First-principles data

At the LAK on r²SCAN geometries level, an In atom (bonded to 4 O; 3.27 Å from the defect) at an O vacancy (charge +2; the missing O was bonded to 3 In; nearest metals In at 2.2 Å, In at 2.4 Å, In at 2.6 Å, In at 3.2 Å and Zn at 3.3 Å) in a-InZnO (In:Zn = 2:1) (remark: such values missed their lab check, which had only other elements; a learned potential made the glass) shows a ¹¹⁵In NQCC (C_Q) of -233 MHz.
According to r2SCAN, an In atom (bonded to 5 O at 2.09 to 2.22 Å) in a-InGaZnO (In:Ga:Zn = 4:1:1) (melt-quench model no. 2, without defects) (remark: such values missed their lab check, which had only other elements; a learned potential made the glass) has a ¹¹⁵In NQCC (C_Q) of 282 MHz and an EFG tensor asymmetry of 0.82.
According to HSE06 on r²SCAN geometries, an In atom (bonded to 5 O at 2.08 to 2.17 Å) in a-InGaZnO (In:Ga:Zn = 5:1:3) (melt-quench model no. 2, without defects) (remark: such values missed their lab check, which had only other elements; a learned potential made the glass; the sign means little, as η is near 1) has a ¹¹⁵In NQCC (C_Q) of -227 MHz.
According to HSE06 on r²SCAN geometries, an In atom (bonded to 5 O and 1 H; to 5 O without the defect; 2.12 Å from the defect) at interstitial H (charge -1; as H on metal; nearest metals In at 1.9 Å, In at 2.1 Å, In at 3.0 Å, Zn at 3.3 Å and Ga at 3.6 Å) in a-InGaZnO (In:Ga:Zn = 4:2:3) (remark: such values missed their lab check, which had only other elements; a learned potential made the glass; usually not the lowest form at this charge) has a ¹¹⁵In NQCC (C_Q) of -278 MHz.
At the LAK on r²SCAN geometries level, an In atom (bonded to 5 O; to 6 O without the defect; 2.65 Å from the defect) at an O vacancy holding two H (charge +2; as one H on metal and a hydroxyl; the missing O was bonded to 2 In and 2 Zn; nearest metals Zn at 2.0 Å, In at 2.1 Å, In at 2.6 Å, Zn at 3.0 Å and Zn at 3.0 Å) in a-InZnO (In:Zn = 1:2) (remark: such values missed their lab check, which had only other elements; a learned potential made the glass) shows a ¹¹⁵In NQCC (C_Q) of -248 MHz.
At the r2SCAN level, an In atom (bonded to 5 O at 2.06 to 2.24 Å) in amorphous In-Ga-Zn oxide (In:Ga:Zn = 2:2:1) (defect-free, quenched sample 2) (remark: such values missed their lab check, which had only other elements; a learned potential made the glass) shows a ¹¹⁵In NQCC (C_Q) of 241 MHz and an EFG tensor asymmetry of 0.65.
According to LAK on r²SCAN geometries, an In atom (neighbours O at 2.11, 2.15, 2.20, 2.31 and 2.63 Å; H at 1.75 Å; nearest metal Ga at 3.10 Å; 1.75 Å from the defect) at interstitial H (charge -1; as H on metal; nearest metals In at 1.8 Å, In at 2.0 Å, Ga at 2.8 Å, In at 3.0 Å and In at 3.6 Å) in a-InGaO (In:Ga = 1:2) (remark: such values missed their lab check, which had only other elements; a learned potential made the glass; usually not the lowest form at this charge; includes a lasting rearrangement of the glass; the sign means little, as η is near 1) has a ¹¹⁵In NQCC (C_Q) of -364 MHz and an EFG tensor asymmetry of 0.94.
At the LAK on r²SCAN geometries level, an In atom (with a share of the trapped electrons; neighbours O at 2.04, 2.18, 2.23, 2.34 and 2.59 Å; nearest metal Zn at 2.65 Å; 2.31 Å from the defect) at an O vacancy (charge 0; the missing O was bonded to 1 In, 1 Ga and 2 Zn; nearest metals Zn at 1.4 Å, Zn at 1.7 Å, In at 2.3 Å, Ga at 2.7 Å and Ga at 3.1 Å) in non-crystalline InGaZnO4 formed by cooling at 3 kelvin per picosecond (remark: such values missed their lab check, which had only other elements; a learned potential made the glass; includes a lasting rearrangement of the glass; the sign means little, as η is near 1) shows a ¹¹⁵In NQCC (C_Q) of 367 MHz and an EFG tensor asymmetry of 0.96.
According to LAK on r²SCAN geometries, an In atom (bonded to 6 O; 3.43 Å from the defect) at an O vacancy holding two H (charge 0; as two H on metals; the missing O was bonded to 1 In, 1 Ga and 2 Zn; nearest metals In at 1.9 Å, Ga at 2.0 Å, Zn at 2.1 Å, Zn at 2.2 Å and Zn at 3.6 Å) in a-InGaZnO (In:Ga:Zn = 2:1:1) (remark: such values missed their lab check, which had only other elements; a learned potential made the glass) has a ¹¹⁵In NQCC (C_Q) of -145 MHz.
At the LAK on r²SCAN geometries level, an In atom (bonded to 6 O; 3.64 Å from the defect) at an O vacancy (charge +2; the missing O was bonded to 4 Zn; nearest metals Zn at 2.2 Å, Zn at 2.3 Å, Zn at 2.5 Å, Zn at 2.6 Å and Zn at 2.7 Å) in a-InGaZnO (In:Ga:Zn = 1:3:6) (remark: such values missed their lab check, which had only other elements; a learned potential made the glass) shows a ¹¹⁵In NQCC (C_Q) of -96 MHz.
According to HSE06 on r²SCAN geometries, an In atom (bonded to 6 O; 3.90 Å from the defect) at an O vacancy holding one H (charge +1; as H on metal; the missing O was bonded to 1 In and 2 Zn; nearest metals Zn at 1.8 Å, In at 2.0 Å, Zn at 3.0 Å, Zn at 3.1 Å and Ga at 3.1 Å) in a-InGaZnO (In:Ga:Zn = 1:1:4) (remark: such values missed their lab check, which had only other elements; a learned potential made the glass) has a ¹¹⁵In NQCC (C_Q) of 144 MHz.
According to r2SCAN, an In atom (bonded to 6 O at 2.07 to 2.25 Å) in a-InGaO (In:Ga = 2:1) (melt-quench model no. 2, without defects) (remark: such values missed their lab check, which had only other elements; a learned potential made the glass) has a ¹¹⁵In NQCC (C_Q) of -244 MHz and an EFG tensor asymmetry of 0.25.